Simulation summary

Q: What does GGA-PBEsol give for ordered Ga0.8In0.2N (Immm, orthorhombic)?
A: The bulk modulus B is 215 GPa.

Task: estimate the r²SCAN+D3(BJ) result for SrN3F (P21/m, monoclinic).
Answer: electron effective mass 1.33 mₑ